Calculated properties

polar orthorhombic (Pca21) Hf0.5Zr0.5O2 with Sn on 6.25% of the cation sites, (001) film at -2% biaxial strain, one quasi-random Hf15Zr15Sn2O64 cell, uniform polarization reversal with the polar and spacer layers swapping roles
functional: HSE06 on r²SCAN+rVV10 geometries
theoretical band-gap energy (at the transition state): 5.5 eV